Q: What does PBEsol give for Ti on the Co site (Ti_Co) in B20 CoSi (P213, cubic) (substitution level 1/16) (remark: doubtful: the moment doesn't fit the electron count, so bands are partly filled on this k-mesh)?
A: The calculated gap between filled and empty levels is 0.000 eV.

Q: What does r²SCAN give for Mg on the Al site (Mg_Al) in hexagonal AlTi3 (P63/mmc, hexagonal) (substitution level 1/6)?
A: The calculated gap between filled and empty levels is 0.000 eV.

Task: estimate the HSE06 result for Ru on the Zr site (Ru_Zr) in monoclinic GeO4Zr (C2/c, monoclinic) (substitution level 1/4).
Answer: calculated gap between filled and empty levels 2.038 eV, net spin moment of the cell 2 μB and largest spin moment on one atom 1.642 μB

Task: estimate the r2SCAN0 result for Co on the Li site (Co_Li) (site 1 of 2) in tetragonal BeLi2SiTe4 (I-4, tetragonal) (substitution level 1/8).
Answer: calculated gap between filled and empty levels 1.609 eV, net spin moment of the cell 2 μB and largest spin moment on one atom 1.971 μB

Q: What does HSE06 give for a neutral P-on-Al antisite (site 1 of 2) in Ga2Al4P3Sb3 (P-4m2) (24-atom cell)?
A: The calculated gap between filled and empty levels is 0.000 eV.

Q: What does PBEsol+D3(BJ) give for a neutral Al interstitial (Al_i) in monoclinic AlIn4P4Sb (Cm, monoclinic) (30-site supercell)?
A: The calculated gap between filled and empty levels is 0.000 eV.

Q: What does sX-LDA give for monoclinic Sb4Te3 (C2/m, monoclinic)?
A: The calculated gap between filled and empty levels is 0.000 eV.

Q: What does PBEsol0 give for a neutral Si vacancy (site 3 of 7) in Sn5Si7 (Pmm2) (24-atom cell) (remark: doubtful: the moment doesn't fit the electron count, so bands are partly filled on this k-mesh)?
A: The calculated gap between filled and empty levels is 0.000 eV, the net spin moment of the cell is 0.749 μB and the largest spin moment on one atom is 0.059 μB.

Task: estimate the LDA result for Ga4TeS3 (P3m1).
Answer: calculated gap between filled and empty levels 0.082 eV

Q: What does r²SCAN give for Nb substituting for Ge in ilmenite-type ZnGeO3 (R-3) (25% Nb)?
A: The calculated gap between filled and empty levels is 0.000 eV.

Q: What does HSE06 give for N substituting for As (next to 4 In) in In3Ga2As2Sb3 (R3m) (1 in 8)?
A: The calculated gap between filled and empty levels is 0.000 eV.

Task: estimate the r²SCAN result for In3Ga3As2Sb4 (Pmm2).
Answer: calculated gap between filled and empty levels 0.000 eV